{"compound": "tetragonal BaTe3", "space_group": "P-421m", "method": "r²SCAN", "ρ_calc [g/cm^3]": 5.96, "decomposition energy (negative if stable) [meV atom⁻¹]": 6, "E_coh per atom [eV atom⁻¹]": 3.28}
{"compound": "monoclinic Rb2Ge2Se5", "space_group": "C2/c", "measured": "Rb2Ge2Se5 (phase not stated): density = 4.04 g/cm³ (calculated from X-ray cell)", "method": "r²SCAN+rVV10", "ρ_calc [g/cm^3]": 4.09, "decomposition energy (negative if stable) [meV atom⁻¹]": -24, "E_coh per atom [eV atom⁻¹]": 3.40}